According to r2SCAN meta-GGA, a single sulfur impurity atom in HfMn₆Ge₆ (P6/mmm, #191) (remark: it replaces Ge; with a chemical potential of 0.0 eV for the replaced atom) has a heat of solution from its element of -0.04 eV.
According to r2SCAN+rVV10, a self-trapped electron in RbKS (Pnma) (remark: no self-trapped carrier was found) has a trapping energy of 0.00 eV.
According to r2SCAN+rVV10, VOF3 (P21/c) has a nearest neighbours (V–O) of 1.61 Å and a nearest neighbours (V–F) of 1.71 Å.
According to r2SCAN with HSE06 band edges, substitutional Ce on the Zn site (CeZn) in Zn₃TeS₂ (Cc, #9) (on the 4a site, fractional coordinates 0.04, 0.24, 0.5) (remark: further charges may be stable) has a unpaired electrons (charge +1) of 1 and a unpaired electrons (charge 0) of 2.
At the HSE06 hybrid DFT level, the (001) surface of AgAs3O8 (C2/m) (ending in half a plane of Ag over O, from the bulk band edges) shows an ionization energy of 6.85 eV.
According to r2SCAN with HSE06 band edges, a native Al interstitial (Alᵢ) in rhombohedral BiAlO₃ (R3c, #161) (remark: further charges may be stable) has a unpaired electrons (charge +3) of 0.00 and a unpaired electrons (charge +2) of 1.
According to r2SCAN+rVV10, C₁₄H₉F₃N₃ (P1̄, #2) has a volume of 10.1 Å³/atom.
According to HSE06 hybrid DFT, Sc₂Se₃(0 1 0) (C2/c, #15) (ScSe₂-terminated, with Sc₂Se₂ beneath, from the bulk band edges) has an electron affinity of 4.33 eV.